## CuRuW [I4mm, No. 107]
PBEsol results
lowest optical phonon at the zone centre (negative if imaginary): 155.5 cm⁻¹

## CrCs$_2$Br$_6$ [Fm$\bar{3}$m, No. 225], uniaxial strain ε = +1% along [110]
r2SCAN results
density: 4.282 g/cm³
mean distance to the nearest neighbour: 2.787 Å
shortest distance from Cr to its first shell of neighbours: 2.498 Å
longest distance from Cr to its first shell of neighbours: 2.503 Å
mean transverse strain: -0.349 %

## ordered K$_{2.5}$Li$_{0.5}$Sb$_{0.5}$As$_{0.5}$ [R3m, No. 160]
HSE06 results
calculated band gap: 1.03 eV

## Au2InAlSSe3 [P1]
PBEsol results
calculated band gap: 1.19 eV